Computed values

## ZrAuPb2 [P4/nmm]
PBEsol results
average DOS within approximately ±0.2 eV of the Fermi level: 0.581 states/eV per atom

## CdSn<sub>3</sub>O<sub>4</sub> [P4mm]
LDA results
average DOS within approximately ±0.2 eV of the Fermi level: 0.077 states/eV per atom

## LaIr3Si2 [P6/mmm]
PBEsol results
remark: doubtful
average DOS within approximately ±0.2 eV of the Fermi level: 0.318 states/eV per atom

## NaCuClI [P4/mmm]
revPBE results
average DOS within approximately ±0.2 eV of the Fermi level: 0.070 states/eV per atom

## hexagonal MnNiGe [P6<sub>3</sub>/mmc]
RPBE results
average DOS within approximately ±0.2 eV of the Fermi level: 0.720 states/eV per atom
degree of spin polarisation around E<sub>F</sub>: -22.46 %
largest on-site spin moment: 2.998 μB

## PtNiSi<sub>2</sub> [Pmc2<sub>1</sub>], external pressure of 15 GPa
r2SCAN results
average DOS within approximately ±0.2 eV of the Fermi level: 0.198 states/eV per atom

## NbS2 [P-3m1], +2% biaxial strain in the (0001) plane
PBE+D3(BJ) results
average DOS within approximately ±0.2 eV of the Fermi level: 0.625 states/eV per atom
mean Fermi velocity ⟨v<sub>F</sub>⟩: 4.343 10⁵ m/s
strain energy: 8.459 meV atom⁻¹
average in-plane stress (tensile positive): 3.666 GPa

## β-MoGe<sub>2</sub> [I4/mmm], +1% equibiaxial strain in (001)
PBE results
average DOS within approximately ±0.2 eV of the Fermi level: 0.242 states/eV per atom
mean Fermi velocity ⟨v<sub>F</sub>⟩: 3.755 10⁵ m/s
strain energy: 3.283 meV atom⁻¹
average in-plane stress (tensile positive): 3.519 GPa

## Tl2SbBi [P4/mmm], -2% uniaxial strain along [001]
PBEsol results
average DOS within approximately ±0.2 eV of the Fermi level: 0.469 states/eV per atom
mean Fermi velocity ⟨v<sub>F</sub>⟩: 6.561 10⁵ m/s
strain energy: 1.321 meV atom⁻¹
stress along the uniaxial loading direction (positive for tension): -0.853 GPa

## PdSn<sub>4</sub> [Ccce], -1% strain applied along the [001] axis
PBE results
average DOS within approximately ±0.2 eV of the Fermi level: 0.363 states/eV per atom
strain energy: 0.647 meV atom⁻¹
stress along the uniaxial loading direction (positive for tension): -0.464 GPa

## Li<sub>2</sub>IrIn [F-43m], external pressure of 5 GPa
LDA results
average DOS within approximately ±0.2 eV of the Fermi level: 0.292 states/eV per atom
mean Fermi velocity ⟨v<sub>F</sub>⟩: 8.433 10⁵ m/s

## HfNbAlC [P-3m1], +3% strain applied along the [0001] axis
PBE results
average DOS within approximately ±0.2 eV of the Fermi level: 0.351 states/eV per atom
strain energy: 9.763 meV atom⁻¹
stress along the uniaxial loading direction (positive for tension): 6.525 GPa

## MoReS4 [Cm], +1% biaxial strain in the (100) plane
PBE+D3(BJ) results
average DOS within approximately ±0.2 eV of the Fermi level: 0.478 states/eV per atom
strain energy: 1.985 meV atom⁻¹
average in-plane stress (tensile positive): 1.802 GPa

## CaSn [Cmcm]
rSCAN results
average DOS within approximately ±0.2 eV of the Fermi level: 0.434 states/eV per atom

## HfZrNb<sub>2</sub>Se<sub>8</sub>, atomically thin sheet
PBEsol results
average DOS within approximately ±0.2 eV of the Fermi level: 0.437 states/eV per atom

## Mn<sub>2</sub>PCl [R-3m]
PBE results
remark: not the ground state
average DOS within approximately ±0.2 eV of the Fermi level: 0.576 states/eV per atom
mean Fermi velocity ⟨v<sub>F</sub>⟩: 2.762 10⁵ m/s
degree of spin polarisation around E<sub>F</sub>: -15.17 %
largest on-site spin moment: 2.820 μB

## AuCrTe2 [P-3m1]
RPBE results
remark: not the ground state
average DOS within approximately ±0.2 eV of the Fermi level: 0.355 states/eV per atom
mean Fermi velocity ⟨v<sub>F</sub>⟩: 5.225 10⁵ m/s
degree of spin polarisation around E<sub>F</sub>: 31.89 %
largest on-site spin moment: 3.270 μB

## IrRhNiAl<sub>3</sub> [P4mm]
PBE results
average DOS within approximately ±0.2 eV of the Fermi level: 0.424 states/eV per atom

## Hf<sub>4</sub>Nb [P-3m1], external pressure of 1.5 GPa
PBE results
average DOS within approximately ±0.2 eV of the Fermi level: 0.864 states/eV per atom

## Sb [Pm-3m]
LDA results
remark: doubtful
average DOS within approximately ±0.2 eV of the Fermi level: 0.482 states/eV per atom

## MoReS<sub>2</sub>Se<sub>2</sub> [Cm], +1% equibiaxial strain in (100)
optB88-vdW results
average DOS within approximately ±0.2 eV of the Fermi level: 0.446 states/eV per atom

## fluorite-type NiSi<sub>2</sub>, -3% strain applied along the [110] axis
r2SCAN results
average DOS within approximately ±0.2 eV of the Fermi level: 0.272 states/eV per atom
mean Fermi velocity ⟨v<sub>F</sub>⟩: 6.510 10⁵ m/s

## SiC [Imm2]
PBE results
average DOS within approximately ±0.2 eV of the Fermi level: 0.137 states/eV per atom
Hill-averaged shear modulus G<sub>H</sub>: 131.7 GPa
Young's modulus E in the Hill approximation: 323.3 GPa
measured: SiC (6H, P63mc): Young's modulus = 450 GPa (approximate value); SiC (phase not stated): shear modulus = 192 GPa (ceramic, armour-grade tile, density 3.154 g/cm3, ultrasonic)

## Zr<sub>2</sub>SSe<sub>2</sub>Te, atomically thin sheet
LDA results
remark: doubtful
average DOS within approximately ±0.2 eV of the Fermi level: 0.138 states/eV per atom